crystal & space group & case & method & result \\
\hline
SrIn2WTe6 & P1 & - & r²SCAN & volume 35.3 Å³ per atom \\
RbF & Pm-3m & (110) surface & r²SCAN & surface energy per unit area 0.32 J m-2 \\